Within HSE06, AlKO2 in Pna2_1 (remark: without LO-TO splitting) is found to have a maximum zone-center phonon frequency (no LO-TO splitting) of 916 1/cm.

PbIn2Br6 in R3 was studied in LDA, where its formation energy from the elements equals -1.0 eV/atom.